Simulation summary

LiAlSn$_2$(BO$_3$)$_4$ [R$\bar{3}$, no. 148] | r2SCAN | shear modulus μ 76 GPa | Young's modulus of elasticity 191 GPa
Bi2CoO4 [P-421c] | r²SCAN+U | shear modulus μ 23 GPa | Young's modulus of elasticity 61 GPa
NaCuTe [I4$_1$md, no. 109] | r2SCAN | shear modulus μ 13 GPa | Young's modulus of elasticity 35 GPa
ScHfN$_2$ [P4/mmm, no. 123] | r2SCAN | shear modulus μ 191 GPa | Young's modulus of elasticity 457 GPa
ZrSn$_2$O$_4$ [P2$_1$/c, no. 14] | r²SCAN+rVV10 | shear modulus μ 32 GPa | Young's modulus of elasticity 77 GPa
Fe$_{10}$Pt$_{17}$Al$_3$ [P2/m, no. 10] | r2SCAN | shear modulus μ 77 GPa | Young's modulus of elasticity 206 GPa
Sc2O2Se [P63/mmc] | r²SCAN+rVV10 | shear modulus μ 74 GPa | Young's modulus of elasticity 189 GPa
Fe$_8$AuB$_8$ [Pmmn, no. 59] | r2SCAN | shear modulus μ 134 GPa | Young's modulus of elasticity 338 GPa
VFe4Co3 [R-3m] | r2SCAN | shear modulus μ 110 GPa | Young's modulus of elasticity 276 GPa
Lu$_3$Y$_3$MoSb$_2$ [P$\bar{6}$2m, no. 189] | r2SCAN | shear modulus μ 43 GPa | Young's modulus of elasticity 106 GPa
KTiON [I2$_1$2$_1$2$_1$, no. 24] | r2SCAN | shear modulus μ 27 GPa | Young's modulus of elasticity 71 GPa
BaAc5Sb2Te3S [P4/mmm] | r²SCAN+rVV10 | shear modulus μ 28 GPa | Young's modulus of elasticity 72 GPa